{"formula": "GeSi7", "sg": "R3m", "xc": "PBE", "a [Å]": 3.892, "c-axis length [Å]": 38.06}
{"formula": "D019 ZrNi3", "sg": "P63/mmc", "case": "Hf substituting for Zr, 25% Hf", "xc": "r2SCAN", "a [Å]": 5.260, "c-axis length [Å]": 4.262, "average distance from the dopant site to its 12 nearest neighbors [Å]": 2.651, "volumetric strain based on volume per atom [%]": -0.461}
{"formula": "SiO2", "sg": "I4/mcm", "xc": "r2SCAN+D3(BJ)", "a [Å]": 5.601, "c-axis length [Å]": 4.698}
{"formula": "In3P2Sb", "sg": "I-4m2", "xc": "PBE", "a [Å]": 4.376, "c-axis length [Å]": 18.48, "mass per unit volume [g/cm^3]": 4.957, "avg. NN distance r_NN [Å]": 2.646, "minimum interatomic distance [Å]": 2.613}
{"formula": "B20 NiSi", "xc": "PBEsol", "a [Å]": 4.469, "mass per unit volume [g/cm^3]": 6.456, "avg. NN distance r_NN [Å]": 2.343, "minimum interatomic distance [Å]": 2.343, "experiment": "NiSi (orthorhombic, Pnma): density 5.92 g/cm³ (theoretical density)"}
{"formula": "Pd8PI", "sg": "P-4", "case": "substitutional Te impurity at the P site (Te_P), substituted fraction x = 1/4", "xc": "PBE", "a [Å]": 5.371, "c-axis length [Å]": 5.856, "average distance from the dopant site to its 8 nearest neighbors [Å]": 2.579, "volumetric strain based on volume per atom [%]": 1.911}
{"formula": "hafnium tungsten nitride HfWN", "sg": "P31m", "case": "substitutional P impurity at the N site (P_N) (site 2 of 2), substituted fraction x = 1/9", "xc": "LDA", "a [Å]": 5.406, "c-axis length [Å]": 4.801, "average distance from the dopant site to its 6 nearest neighbors [Å]": 2.529, "volumetric strain based on volume per atom [%]": 3.651}
{"formula": "rock-salt BaTe", "sg": "Fm-3m", "xc": "PBEsol", "a [Å]": 6.954, "mass per unit volume [g/cm^3]": 5.234, "avg. NN distance r_NN [Å]": 3.477, "minimum interatomic distance [Å]": 3.477, "experiment": "a = 7 Å (cF8), density 5.13 g/cm³ (298 K)"}
{"formula": "magnesium mercury telluride MgHg4Te5", "sg": "I-4m2", "case": "substitutional Sb impurity at the Te site (Sb_Te) (site 2 of 3), x_Sb = 20%", "xc": "PBEsol", "a [Å]": 4.533, "c-axis length [Å]": 33.06, "average distance from the dopant site to its 4 nearest neighbors [Å]": 2.773, "volumetric strain based on volume per atom [%]": -1.163}
{"formula": "HfSSe", "sg": "P21/m", "xc": "PBE+D3(BJ)", "a [Å]": 5.972, "cell length b [Å]": 3.656, "c-axis length [Å]": 6.327, "mass per unit volume [g/cm^3]": 6.961, "avg. NN distance r_NN [Å]": 2.573, "average distance between Se and its 3 nearest neighbours [Å]": 2.669}
{"formula": "Mo4SSe7", "sg": "Pm", "xc": "r2SCAN+D3(BJ)", "a [Å]": 5.690, "cell length b [Å]": 3.286, "c-axis length [Å]": 12.95}
{"formula": "titanium molybdenum germanide TiMoGe2", "sg": "P-6m2", "xc": "PBE", "a [Å]": 3.043, "c-axis length [Å]": 8.049, "mass per unit volume [g/cm^3]": 7.438, "avg. NN distance r_NN [Å]": 2.652, "minimum interatomic distance [Å]": 2.633}